tetragonal NaRbSe (P4/nmm) | LDA (remark: doubtful: it includes the strain energy of another functional's geometry) | ΔE_f -1.1 eV per atom
tetragonal InCaN (P4/nmm) | optB88-vdW | ΔE_f -0.9 eV per atom
tetragonal TiAg₂CdS₄ (I4̄) | OFR2 (remark: doubtful: it includes the strain energy of another functional's geometry) | ΔE_f -0.7 eV per atom
trigonal La₂CaTe₃ (P3̄m1) | HSE06 | ΔE_f -1.8 eV per atom
cubic Cd₄S₃O (P4̄3m) | r2SCAN+rVV10 (remark: doubtful: it includes the strain energy of another functional's geometry) | ΔE_f -0.9 eV per atom
tetragonal CuNb (P4/mmm) | RPA@r2SCAN | ΔE_f 0.1 eV per atom
rhombohedral TiHfNS (R3m) | r2SCAN | ΔE_f -1.7 eV per atom
tetragonal Ga₂InSb₃ (I4̄m2) | PET-OMAD-S (machine-learned potential) | ΔE_f -0.1 eV per atom
orthorhombic Al₃Ni₆TiTa₂ (Immm) | HSE06 | ΔE_f -0.5 eV per atom
orthorhombic Au₂TeS (Cmc2₁) | HSE06 (remark: doubtful: it includes the strain energy of another functional's geometry) | ΔE_f 0.1 eV per atom
rhombohedral In₂Ir₃Zr₂ (R3̄m) | BEEF-vdW | ΔE_f -0.6 eV per atom
hexagonal Cu₃Ni₂Zr (P6/mmm) | SOGGA | ΔE_f -0.2 eV per atom
tetragonal ZnLiKSe₂ (I4̄m2) | PBEsol | ΔE_f -1.1 eV per atom
CoNi2Cu3Zn3Al3 (Cmm2) | PBEsol | ΔE_f -0.3 eV per atom
orthorhombic W₂TaSi₆ (C222) | TPSS (remark: doubtful: it includes the strain energy of another functional's geometry) | ΔE_f -0.4 eV per atom
trigonal Sn₂NiCo (P3̄m1) | r2SCAN | ΔE_f 0.0 eV per atom
tetragonal Ga₃CuAs₂Te₂ (P4̄m2) | PET-OMat-S (machine-learned potential) | ΔE_f -0.3 eV per atom
LaPtCu4 (P-6m2) | SCAN | ΔE_f -0.4 eV per atom
Cs2Rb2AuI2Cl (P2/m) | SevenNet-l3i5+D3(BJ) (machine-learned potential) | ΔE_f -1.4 eV per atom
Cd3GeI8 (R-3m) | rVV10 | ΔE_f -0.9 eV per atom
BaWAs3 (C2/m) | TPSS (remark: doubtful: it includes the strain energy of another functional's geometry) | ΔE_f -0.3 eV per atom
orthorhombic CdMg₂CaO₄ (Cmmm) | MACE-MPA-0 (machine-learned potential) | ΔE_f -2.3 eV per atom
MnCuPtAu (Pmmm) | PET-OMat-S (machine-learned potential) | ΔE_f -0.2 eV per atom
monoclinic In₂Tl₂RbCs₃Te₄ (Pm) | r2SCAN | ΔE_f -0.8 eV per atom